Simulation summary

Q: What does r2SCAN give for NiFe (100) (P4/nmm) (6.1 Å film)?
A: The density of states within about 0.2 eV of the Fermi level is 0.799 states/eV per atom, the spin polarisation near the Fermi level is -68.86 % and the largest spin moment on one atom is 3.078 μB.

Q: What does LDA give for YScCu2 (110) (P4/mmm) (7.0 Å film)?
A: The work function is 2.9 eV.

Task: estimate the r2SCAN result for Re substituting for Pb in PbO2 (Pnma) (1 in 8).
Answer: density of states within about 0.4 eV of the Fermi level 0.086 states/eV per atom

Q: What does PBE0 give for Sc4P2SbAsO16 (Immm) (remark: doubtful: it includes the strain energy of another functional's geometry)?
A: The energy of mixing from Sc2PSbO8 and Sc2PAsO8 in the Cmmm structure is 3.872 meV/atom.

Q: What does PBEsol give for B substituting for C (site 1 of 3) in SnSi5C3Ge3 (Pmm2) (1 in 12)?
A: The density of states within about 0.4 eV of the Fermi level is 0.144 states/eV per atom.

Task: estimate the rVV10 result for a 2D sheet of ordered InSe0.5S0.5 (Imm2) (1 layer).
Answer: mean electron mass 0.20 electron masses

Task: estimate the mBEEF result for Y6Sc6ON11 (C2) (middle pair) (remark: doubtful: it includes the strain energy of another functional's geometry).
Answer: interaction energy of the pair (negative for attraction) 0.315 eV

Task: estimate the r2SCAN result for a scandium atom occupying a titanium lattice site (ScTi) (site 4 of 5) in Nb3Ti5C8 (R3m) (6.67% Sc).
Answer: lattice constant a 3.116 Å, lattice constant c 60.88 Å, mean distance from the doped site to its 6 nearest neighbours 2.254 Å and change in volume per atom 0.840 %